First-principles data

Compound; Symmetry; Case; Theory; Remark; Result
gamma-GaSe; R3m; +1.6% uniaxial strain along [11-20]; LDA; -; "energy difference ΔE with respect to the unstrained lattice 1.638 meV atom⁻¹; applied uniaxial stress (σ > 0 for tension) 1.394 GPa"
orthorhombic Ge1 In1 La2; Amm2, orthorhombic; -; HSE03+SOC; -; "N(E) within ~0.2 eV of EF 0.863 states/eV per atom; ⟨vF⟩ 2.615 10⁵ m/s"
monoclinic Cs1 Ga1 Te2; C2/c, monoclinic; -; r2SCAN; -; "frequency of the lowest Γ-point optical mode (negative values denote imaginary frequencies) 16.38 1/cm; ε∞ (isotropic average) 4.863; mean long-wavelength refractive index 2.205"
monoclinic B2 Pb1 S1 Se3; C2, monoclinic; -; PBEsol; -; low-frequency dielectric constant 28.7
monoclinic Nb2 Re3; C2/m, monoclinic; -; PET-OMat-S (machine-learned potential); -; frequency of the lowest Γ-point optical mode (negative values denote imaginary frequencies) 101.2 1/cm
trigonal In1 Lu1 Mg2 Y2; P-3m1, trigonal; biaxial ε∥ = +1.5%, (0001) plane; OFR2; -; "N(E) within ~0.2 eV of EF 0.788 states/eV per atom; energy difference ΔE with respect to the unstrained lattice 4.703 meV atom⁻¹; average in-plane stress (tensile positive) 2.061 GPa"
tetragonal Al1 Ni2 Rh1; P4/mmm, tetragonal; constrained to the Pt₂RhAl lattice; LDA; -; "N(E) within ~0.2 eV of EF 1.450 states/eV per atom; ⟨vF⟩ 2.268 10⁵ m/s; spin polarization ratio near the Fermi energy -11.45 %; highest spin moment of any atom 0.222 μ_B"
rhombohedral C1 F2 Sc2; R-3m, rhombohedral; -; r2SCAN+D3(BJ); -; heat of formation -2.73 eV/atom
ScTaB2; Amm2; -; PBEsol; -; bulk modulus K 200 GPa
hexagonal Au1 Ca2 P2 Pt1; P-6m2, hexagonal; -; HSE06; -; N(E) within ~0.2 eV of EF 0.164 states/eV per atom
antiperovskite Mg₃NSb; -; biaxial ε∥ = +1.6%, (001) plane; PBEsol on HSE06 bands with spin–orbit coupling; -; "isotropic average of the electron mobility at T = 300 K 404.7 cm² V⁻¹ s⁻¹; average electron mobility in the strained plane at 300 K 385.8 cm² V⁻¹ s⁻¹; 300 K electron mobility, perpendicular to the plane of strain 442.4 cm² V⁻¹ s⁻¹; hole mobility at 300 K averaged over x, y and z 228.7 cm² V⁻¹ s⁻¹; average hole mobility in the strained plane at 300 K 148.1 cm² V⁻¹ s⁻¹; hole mobility perpendicular to the strained plane at 300 K 389.9 cm² V⁻¹ s⁻¹"
rhombohedral F1 La1 Te1; R-3m, rhombohedral; -; r2SCAN; without LO-TO splitting; top zone-centre optical mode 352 1/cm
orthorhombic Li2 S3 Si1; Imm2, orthorhombic; -; PET-MAD-S 1.6 (machine-learned potential); -; "mean phonon thermal conductivity κph at a temperature of 300 K 13.80 W/m·K; directionally averaged lattice thermal conductivity at 300 K without isotope scattering 14.03 W/m·K"
orthorhombic Rh1 W1; Pmma, orthorhombic; -; PET-OMAD-S (machine-learned potential); -; heat of formation -0.17 eV/atom
rhombohedral Br6 La1 Rb3; R-3, rhombohedral; -; LAK; doubtful: it includes the strain energy of another functional's geometry; heat of formation -2.27 eV/atom
Ti2S; P63/mmc; -; r2SCAN; without LO-TO splitting; top zone-centre optical mode 357 1/cm
tetragonal diplatinum silicide; I4/mmm, tetragonal; -; HSE06; -; frequency of the lowest Γ-point optical mode (negative values denote imaginary frequencies) 140.2 1/cm
rhombohedral N1 S1 Y1 Zn1; R-3m, rhombohedral; -; LDA; doubtful: it includes the strain energy of another functional's geometry; heat of formation -1.24 eV/atom
trigonal C5 Cr1 Si3 Ti1; P3m1, trigonal; -; optB88-vdW; -; highest spin moment of any atom 1.995 μ_B
wurtzite boron phosphide; -; biaxial ε∥ = -1%, (0001) plane; PET-OMAD-S (machine-learned potential); -; "energy difference ΔE with respect to the unstrained lattice 3.160 meV atom⁻¹; average in-plane stress (tensile positive) -4.426 GPa"
tetragonal As2 Cu1 Ga3 Te2; P-4m2, tetragonal; biaxial ε∥ = -0.5%, (110) plane; HISS; -; volume 24.6 Å^3/atom
Cd4Hg2STe5; P3m1; +2% biaxial strain in the (0001) plane, other dimensions held; PET-OMAD-S (machine-learned potential); -; frequency of the lowest Γ-point optical mode (negative values denote imaginary frequencies) 14.94 1/cm
tetragonal Ga2 Pd1 Pt1 Sr1; I-4m2, tetragonal; -; PBEsol; doubtful; room-temperature resistivity 25.6 μΩ-cm
orthorhombic Al1 As5 B1 Ga3; Imm2, orthorhombic; -; r2SCAN; -; "unit-cell parameter a 3.863 Å; unit-cell parameter b 3.873 Å; lattice constant c 27.89 Å; D_calc 4.948 g/cm^3; average nearest-neighbour interatomic distance 2.365 Å"
tetragonal Ag5 Hf1; P4/mmm, tetragonal; -; RPA@r2SCAN; -; heat of formation 0.06 eV/atom
Ca2Ga2S5; P-3m1; -; optB88-vdW; -; calculated band gap 0.59 eV
Au3AgNi2; P4/mmm; -; r2SCAN+rVV10; -; "N(E) within ~0.2 eV of EF 0.872 states/eV per atom; spin polarization ratio near the Fermi energy -66.67 %; highest spin moment of any atom 0.462 μ_B"
tetragonal Ag1 Au2 Ba1 Zn1; I-4m2, tetragonal; -; MACE-MPA-0 (machine-learned potential); -; volume 24.5 Å^3/atom
Ba2I3Br; P-4m2; -; HSE06+D3; -; volume 44.8 Å^3/atom
hexagonal C2 In1 Si1 Zr4; P-6m2, hexagonal; -; HSE06; -; calculated band gap 0.00 eV
tetragonal Br2 Cl4 Cs2 Si1; I4/mmm, tetragonal; -; LDA; -; heat of formation -1.76 eV/atom
orthorhombic C2 N2 Nb1 V3; Pmm2, orthorhombic; -; rVV10; -; volume 9.8 Å^3/atom